Formula & Space group & Functional & Result \\
\hline
orthorhombic Ag2HgGeSe2S2 & Fmm2 & r²SCAN+rVV10 & calculated E_gap 0.20 eV \\
cubic Ba3SrAu4 & Im-3m & r2SCAN & elastic shear modulus 15.7 GPa; Young modulus 41.4 GPa; Poisson ratio (ν) 0.32; D_calc 8.69 g cm⁻³; incompressibility K 37.5 GPa; universal anisotropy 0.08 \\
Ni2RhIr & Pmm2 & r2SCAN & Ni 3d projected DOS at the Fermi level (states/eV per Ni atom) 1.12; Rh 4d projected DOS at the Fermi level (states/eV per Rh atom) 1.09; Ir 5d projected DOS at the Fermi level (states/eV per Ir atom) 1.04 \\
ScHfZr6 & Amm2 & r2SCAN & density of states at the Fermi level with spin-orbit coupling 0.65 per eV per atom; atomisation energy per atom including spin-orbit effects 5.45 eV/atom \\
tetragonal Ca2NiPt3Si4 & P-4m2 & r2SCAN & 11 component of the elastic stiffness tensor in Voigt notation 196 GPa; 12 component of the elastic stiffness tensor in Voigt notation 76.2 GPa; 13 component of the elastic stiffness tensor in Voigt notation 118 GPa; 33 component of the elastic stiffness tensor in Voigt notation 205 GPa; 44 component of the elastic stiffness tensor in Voigt notation 60.1 GPa; 66 component of the elastic stiffness tensor in Voigt notation 24.8 GPa \\
rhombohedral Ta3V3Rh2 & R32 & r2SCAN & density of states at the Fermi level with spin-orbit coupling 0.49 per eV per atom; atomisation energy per atom including spin-orbit effects 6.21 eV/atom \\
monoclinic La3Cu2Zn4 & C2/m & r2SCAN & 44 component of the elastic stiffness tensor in Voigt notation 26.3 GPa; 55 component of the elastic stiffness tensor in Voigt notation 11.6 GPa; 66 component of the elastic stiffness tensor in Voigt notation 25.9 GPa; 15 component of the elastic stiffness tensor in Voigt notation -0.4 GPa; 25 component of the elastic stiffness tensor in Voigt notation -6.0 GPa; 35 component of the elastic stiffness tensor in Voigt notation 4.0 GPa \\
tetragonal Cs2(UO2)2(SO4)3 & P-421m & HSE06 & calculated direct gap E_g^dir 4.24 eV; calculated E_g^SOC 4.00 eV; calculated smallest direct gap including spin–orbit coupling (SOC) 4.00 eV \\
rhombohedral CsHoS2 & R-3m & r²SCAN+rVV10 shifted to the HSE06 gap & ordinary-ray index of refraction at a wavelength of 589 nm 2.29; refractive index n_c at 589 nm 2.23 \\
orthorhombic SrZnNi2F8 & Cmmm & r²SCAN+U & Zn quadrupolar coupling magnitude 10.3 MHz; Zn NQR frequency ν_NQR (highest line) 2.88 MHz; principal EFG component V_zz at the Ni site -3.50 ×10²¹ V/m²; asymmetry parameter η of the Ni EFG tensor 0.12; Ni quadrupolar coupling magnitude 13.7 MHz; Ni NQR frequency ν_NQR (highest line) 6.88 MHz \\
tetragonal BaScSi & P4/nmm & r2SCAN & Fermi-level density of states 0.44 per eV per atom \\
rhombohedral Ti3Sn2V(PO4)6 & R3 & r²SCAN+U & spin splitting between the valence band edges 2.39 eV; conduction band edge splitting ΔE_c between spin channels 0.52 eV \\